Computed values

gaseous MoO2(NH2)(iPr-amd), name: amido(N,N'-diisopropylacetamidinato)dioxomolybdenum / binary-encounter-Bethe (BEB) theory on G0W0 levels//ωB97X-D3(BJ) (remark: not checked against measurements) / total electron impact ionisation cross-section at 10 eV: 0.381 Å² / total electron impact ionisation cross-section at 12 eV: 1.37 Å² / total electron impact ionisation cross-section at 15 eV: 4.95 Å² / total electron impact ionisation cross-section at 20 eV: 13.1 Å² / total electron impact ionisation cross-section at 30 eV: 25.0 Å² / total electron impact ionisation cross-section at 50 eV: 35.2 Å²
gaseous Ni(allyl)(hfac), name: (allyl)(hexafluoroacetylacetonato)nickel / binary-encounter-Bethe (BEB) theory on Hartree-Fock orbitals with an ωB97M-V threshold (remark: not checked against measurements; its ionization threshold is unsure) / total electron impact ionisation cross-section at 10 eV: 0.201 Å² / total electron impact ionisation cross-section at 12 eV: 0.728 Å² / total electron impact ionisation cross-section at 15 eV: 1.80 Å² / total electron impact ionisation cross-section at 20 eV: 4.55 Å² / total electron impact ionisation cross-section at 30 eV: 11.3 Å² / total electron impact ionisation cross-section at 50 eV: 19.2 Å²
gaseous MoCl3(OMe), name: trichloro(methoxo)molybdenum / binary-encounter-Bethe (BEB) theory on G0W0 levels//ωB97X-D3(BJ) (remark: not checked against measurements) / total electron impact ionisation cross-section at 10 eV: 0.170 Å² / total electron impact ionisation cross-section at 12 eV: 0.550 Å² / total electron impact ionisation cross-section at 15 eV: 2.98 Å² / total electron impact ionisation cross-section at 20 eV: 7.63 Å² / total electron impact ionisation cross-section at 30 eV: 13.9 Å² / total electron impact ionisation cross-section at 50 eV: 18.9 Å²
gaseous SnEtCl2, name: dichloro(ethyl)tin / binary-encounter-Bethe (BEB) theory on G0W0 levels//ωB97X-D3(BJ) (remark: not checked against measurements) / total electron impact ionisation cross-section at 10 eV: 0.132 Å² / total electron impact ionisation cross-section at 12 eV: 0.650 Å² / total electron impact ionisation cross-section at 15 eV: 2.98 Å² / total electron impact ionisation cross-section at 20 eV: 7.23 Å² / total electron impact ionisation cross-section at 30 eV: 12.8 Å² / total electron impact ionisation cross-section at 50 eV: 16.7 Å²
gaseous GaCl(OEt), name: chloro(ethoxo)gallium / binary-encounter-Bethe (BEB) theory on G0W0 levels//ωB97X-D3(BJ) (remark: not checked against measurements) / total electron impact ionisation cross-section at 10 eV: 0.102 Å² / total electron impact ionisation cross-section at 12 eV: 0.476 Å² / total electron impact ionisation cross-section at 15 eV: 2.02 Å² / total electron impact ionisation cross-section at 20 eV: 5.12 Å² / total electron impact ionisation cross-section at 30 eV: 9.44 Å² / total electron impact ionisation cross-section at 50 eV: 13.1 Å²
gaseous MoCl5(hmds), name: (bis(trimethylsilyl)amido)pentachloromolybdenum / binary-encounter-Bethe (BEB) theory on G0W0 levels//ωB97X-D3(BJ) (remark: not checked against measurements) / total electron impact ionisation cross-section at 10 eV: 0.0624 Å² / total electron impact ionisation cross-section at 12 eV: 1.95 Å² / total electron impact ionisation cross-section at 15 eV: 8.07 Å² / total electron impact ionisation cross-section at 20 eV: 20.6 Å² / total electron impact ionisation cross-section at 30 eV: 37.2 Å² / total electron impact ionisation cross-section at 50 eV: 49.5 Å²
gaseous Pd(NH2)(acac), name: (acetylacetonato)(amido)palladium / binary-encounter-Bethe (BEB) theory on Hartree-Fock orbitals with an ωB97M-V threshold (remark: not checked against measurements) / total electron impact ionisation cross-section at 10 eV: 0.362 Å² / total electron impact ionisation cross-section at 12 eV: 1.02 Å² / total electron impact ionisation cross-section at 15 eV: 2.54 Å² / total electron impact ionisation cross-section at 20 eV: 6.54 Å² / total electron impact ionisation cross-section at 30 eV: 13.1 Å² / total electron impact ionisation cross-section at 50 eV: 19.1 Å²
gaseous AgCl(CO), name: carbonylchlorosilver / binary-encounter-Bethe (BEB) theory on G0W0 levels//ωB97X-D3(BJ) (remark: not checked against measurements) / total electron impact ionisation cross-section at 10 eV: 0.00493 Å² / total electron impact ionisation cross-section at 12 eV: 0.760 Å² / total electron impact ionisation cross-section at 15 eV: 2.21 Å² / total electron impact ionisation cross-section at 20 eV: 4.62 Å² / total electron impact ionisation cross-section at 30 eV: 8.21 Å² / total electron impact ionisation cross-section at 50 eV: 11.2 Å²
gaseous GeH(NMe2), name: (dimethylamido)hydridogermanium / binary-encounter-Bethe (BEB) theory on G0W0 levels//ωB97X-D3(BJ) (remark: not checked against measurements) / total electron impact ionisation cross-section at 10 eV: 0.431 Å² / total electron impact ionisation cross-section at 12 eV: 1.27 Å² / total electron impact ionisation cross-section at 15 eV: 2.74 Å² / total electron impact ionisation cross-section at 20 eV: 5.67 Å² / total electron impact ionisation cross-section at 30 eV: 9.64 Å² / total electron impact ionisation cross-section at 50 eV: 12.5 Å²
gaseous PCl2(OtBu), name: (tert-butoxy)dichlorophosphine / binary-encounter-Bethe (BEB) theory on G0W0 levels//ωB97X-D3(BJ) (remark: not checked against measurements) / total electron impact ionisation cross-section at 10 eV: 0.0169 Å² / total electron impact ionisation cross-section at 12 eV: 0.503 Å² / total electron impact ionisation cross-section at 15 eV: 2.75 Å² / total electron impact ionisation cross-section at 20 eV: 7.99 Å² / total electron impact ionisation cross-section at 30 eV: 15.5 Å² / total electron impact ionisation cross-section at 50 eV: 21.7 Å²
gaseous OsO2, name: osmium dioxide / binary-encounter-Bethe (BEB) theory on G0W0 levels//ωB97X-D3(BJ) (remark: not checked against measurements) / total electron impact ionisation cross-section at 10 eV: 0.00142 Å² / total electron impact ionisation cross-section at 12 eV: 0.289 Å² / total electron impact ionisation cross-section at 15 eV: 1.09 Å² / total electron impact ionisation cross-section at 20 eV: 2.91 Å² / total electron impact ionisation cross-section at 30 eV: 5.39 Å² / total electron impact ionisation cross-section at 50 eV: 7.57 Å²
gaseous MoMe6, name: hexamethylmolybdenum / binary-encounter-Bethe (BEB) theory on G0W0 levels//ωB97X-D3(BJ) (remark: not checked against measurements) / total electron impact ionisation cross-section at 10 eV: 0.373 Å² / total electron impact ionisation cross-section at 12 eV: 1.72 Å² / total electron impact ionisation cross-section at 15 eV: 5.03 Å² / total electron impact ionisation cross-section at 20 eV: 11.6 Å² / total electron impact ionisation cross-section at 30 eV: 20.2 Å² / total electron impact ionisation cross-section at 50 eV: 26.5 Å²
gaseous nHexNH2, name: hexylamine / binary-encounter-Bethe (BEB) theory on G0W0 levels//ωB97X-D3(BJ) (remark: not checked against measurements) / total electron impact ionisation cross-section at 10 eV: 0.0491 Å² / total electron impact ionisation cross-section at 12 eV: 0.387 Å² / total electron impact ionisation cross-section at 15 eV: 2.41 Å² / total electron impact ionisation cross-section at 20 eV: 6.92 Å² / total electron impact ionisation cross-section at 30 eV: 13.7 Å² / total electron impact ionisation cross-section at 50 eV: 19.2 Å²
gaseous ZnMe(NHtBu), name: (tert-butylamido)(methyl)zinc / binary-encounter-Bethe (BEB) theory on G0W0 levels//ωB97X-D3(BJ) (remark: not checked against measurements) / total electron impact ionisation cross-section at 10 eV: 0.318 Å² / total electron impact ionisation cross-section at 12 eV: 0.912 Å² / total electron impact ionisation cross-section at 15 eV: 2.92 Å² / total electron impact ionisation cross-section at 20 eV: 7.27 Å² / total electron impact ionisation cross-section at 30 eV: 13.6 Å² / total electron impact ionisation cross-section at 50 eV: 19.0 Å²
gaseous P(OMe)3, name: trimethoxyphosphine / binary-encounter-Bethe (BEB) theory on G0W0 levels//ωB97X-D3(BJ) (remark: not checked against measurements) / total electron impact ionisation cross-section at 10 eV: 0.0840 Å² / total electron impact ionisation cross-section at 12 eV: 0.500 Å² / total electron impact ionisation cross-section at 15 eV: 1.92 Å² / total electron impact ionisation cross-section at 20 eV: 5.38 Å² / total electron impact ionisation cross-section at 30 eV: 10.9 Å² / total electron impact ionisation cross-section at 50 eV: 15.9 Å²
gaseous Si(SiCl3)Cl, name: chloro(trichlorosilyl)silicon / binary-encounter-Bethe (BEB) theory on G0W0 levels//ωB97X-D3(BJ) (remark: not checked against measurements) / total electron impact ionisation cross-section at 10 eV: 0.191 Å² / total electron impact ionisation cross-section at 12 eV: 0.669 Å² / total electron impact ionisation cross-section at 15 eV: 3.25 Å² / total electron impact ionisation cross-section at 20 eV: 8.34 Å² / total electron impact ionisation cross-section at 30 eV: 14.8 Å² / total electron impact ionisation cross-section at 50 eV: 19.5 Å²
gaseous PH2(NHMe), name: (methylamino)phosphine / binary-encounter-Bethe (BEB) theory on Hartree-Fock orbitals with an ωB97M-V threshold (remark: not checked against measurements) / total electron impact ionisation cross-section at 10 eV: 0.109 Å²
gaseous GaH3(NMe3), name: trihydrido(trimethylamine)gallium / binary-encounter-Bethe (BEB) theory on G0W0 levels//ωB97X-D3(BJ) (remark: not checked against measurements) / total electron impact ionisation cross-section at 10 eV: 0.00472 Å² / total electron impact ionisation cross-section at 12 eV: 0.773 Å² / total electron impact ionisation cross-section at 15 eV: 2.17 Å² / total electron impact ionisation cross-section at 20 eV: 5.59 Å² / total electron impact ionisation cross-section at 30 eV: 10.5 Å² / total electron impact ionisation cross-section at 50 eV: 14.6 Å²
gaseous MoClI, name: chloroiodomolybdenum / binary-encounter-Bethe (BEB) theory on G0W0 levels//ωB97X-D3(BJ) (remark: not checked against measurements) / total electron impact ionisation cross-section at 10 eV: 0.274 Å² / total electron impact ionisation cross-section at 12 eV: 1.58 Å² / total electron impact ionisation cross-section at 15 eV: 4.36 Å² / total electron impact ionisation cross-section at 20 eV: 8.02 Å² / total electron impact ionisation cross-section at 30 eV: 12.2 Å² / total electron impact ionisation cross-section at 50 eV: 14.7 Å²
gaseous CoMe(CO), name: carbonyl(methyl)cobalt / binary-encounter-Bethe (BEB) theory on G0W0 levels//ωB97X-D3(BJ) (remark: not checked against measurements) / total electron impact ionisation cross-section at 10 eV: 0.252 Å² / total electron impact ionisation cross-section at 12 eV: 0.843 Å² / total electron impact ionisation cross-section at 15 eV: 1.97 Å² / total electron impact ionisation cross-section at 20 eV: 3.97 Å² / total electron impact ionisation cross-section at 30 eV: 7.07 Å² / total electron impact ionisation cross-section at 50 eV: 9.78 Å²
gaseous ZnCl(StBu), name: (tert-butanethiolato)chlorozinc / binary-encounter-Bethe (BEB) theory on G0W0 levels//ωB97X-D3(BJ) (remark: not checked against measurements) / total electron impact ionisation cross-section at 10 eV: 0.159 Å² / total electron impact ionisation cross-section at 12 eV: 0.876 Å² / total electron impact ionisation cross-section at 15 eV: 3.32 Å² / total electron impact ionisation cross-section at 20 eV: 8.13 Å² / total electron impact ionisation cross-section at 30 eV: 14.9 Å² / total electron impact ionisation cross-section at 50 eV: 20.3 Å²
gaseous MgH(iPr), name: hydrido(isopropyl)magnesium / binary-encounter-Bethe (BEB) theory on G0W0 levels//ωB97X-D3(BJ) (remark: not checked against measurements) / total electron impact ionisation cross-section at 10 eV: 0.362 Å² / total electron impact ionisation cross-section at 12 eV: 1.11 Å² / total electron impact ionisation cross-section at 15 eV: 2.92 Å² / total electron impact ionisation cross-section at 20 eV: 6.14 Å² / total electron impact ionisation cross-section at 30 eV: 10.2 Å² / total electron impact ionisation cross-section at 50 eV: 12.8 Å²
gaseous YCl2(NHtBu), name: (tert-butylamido)dichloroyttrium / binary-encounter-Bethe (BEB) theory on Hartree-Fock orbitals with an ωB97M-V threshold (remark: not checked against measurements) / total electron impact ionisation cross-section at 10 eV: 0.189 Å² / total electron impact ionisation cross-section at 12 eV: 0.527 Å² / total electron impact ionisation cross-section at 15 eV: 2.97 Å² / total electron impact ionisation cross-section at 20 eV: 8.23 Å² / total electron impact ionisation cross-section at 30 eV: 15.4 Å² / total electron impact ionisation cross-section at 50 eV: 21.5 Å²
gaseous GeCl4(PMe3), name: tetrachloro(trimethylphosphine)germanium / binary-encounter-Bethe (BEB) theory on G0W0 levels//ωB97X-D3(BJ) (remark: not checked against measurements) / total electron impact ionisation cross-section at 10 eV: 0.0337 Å² / total electron impact ionisation cross-section at 12 eV: 0.995 Å² / total electron impact ionisation cross-section at 15 eV: 4.76 Å² / total electron impact ionisation cross-section at 20 eV: 12.1 Å² / total electron impact ionisation cross-section at 30 eV: 22.0 Å² / total electron impact ionisation cross-section at 50 eV: 29.5 Å²
gaseous TiCl3(OPh), name: trichloro(phenoxo)titanium / binary-encounter-Bethe (BEB) theory on G0W0 levels//ωB97X-D3(BJ) (remark: not checked against measurements) / total electron impact ionisation cross-section at 10 eV: 0.147 Å² / total electron impact ionisation cross-section at 12 eV: 0.859 Å² / total electron impact ionisation cross-section at 15 eV: 4.09 Å² / total electron impact ionisation cross-section at 20 eV: 10.5 Å² / total electron impact ionisation cross-section at 30 eV: 19.5 Å² / total electron impact ionisation cross-section at 50 eV: 26.7 Å²
gaseous Ti(MeCp)Cl3, name: trichloro(methylcyclopentadienyl)titanium / binary-encounter-Bethe (BEB) theory on G0W0 levels//ωB97X-D3(BJ) (remark: not checked against measurements) / total electron impact ionisation cross-section at 10 eV: 0.0916 Å² / total electron impact ionisation cross-section at 12 eV: 0.931 Å² / total electron impact ionisation cross-section at 15 eV: 4.43 Å² / total electron impact ionisation cross-section at 20 eV: 10.9 Å² / total electron impact ionisation cross-section at 30 eV: 19.8 Å² / total electron impact ionisation cross-section at 50 eV: 26.8 Å²